{"compound": "an O vacancy with added Cl near the interface of Al2O3 on Si(001)", "system": "0.2 Å into the amorphous Al2O3 from interface 1, the upper (001) face of Si against Al2O3", "method": "HISS", "remark": "one site in one model; the same calculation in HSE06 missed its lab check", "ε(+1/-1) − E_VBM, Si [eV]": 1.41}
{"compound": "C-type yttrium sesquioxide", "system": "Bi-for-Y substitution (Bi_Y), charge -1, spin 1/2, on the Y site with 6 O at a mean 2.28 Å, about C3 symmetry, nucleus: Y with 6 O at 2.24 to 2.34 Å, 3.74 Å from the atom with the most spin, mean of 3 alike", "method": "PBEsol on HSE06 geometries", "remark": "this charge is never the stable one", "atomic spin population (Voronoi partitioning) [electrons]": 0.033}
{"compound": "amorphous InZnO_x (In/Zn = 2/1)", "system": "O atom (neighbours Zn at 1.91 Å (which has 4 O), Zn at 1.94 Å (4 O), In at 2.13 Å (6 O)), quenched configuration 3, free of defects, after an energy-lowering rearrangement, broadening width 1 eV, measured ZnO peak used as the energy calibration standard", "method": "r²SCAN with half a core hole", "remark": "such values missed their lab check; a learned potential made the glass", "onset energy of the oxygen K-edge NEXAFS spectrum at the 0.25 Mb level [eV]": 531.57, "intensity-weighted mean energy of the O K-edge absorption (528–548 eV) [eV]": 538.46, "O K-edge NEXAFS peak position (1st of 2) [eV]": 536.9, "photon energy of O K-edge absorption peak 2 of 2 [eV]": 538.9}
{"compound": "amorphous InZnO_x (In/Zn = 1/2)", "system": "Zn atom (bonded to 5 O at 1.95 to 2.46 Å), quenched, defect-free, sample ID 3", "method": "HSE06 on r²SCAN geometries", "remark": "such values missed their lab check; a learned potential made the glass", "C_Q (e²qQ/h) of ⁶⁷Zn [MHz]": 29.4}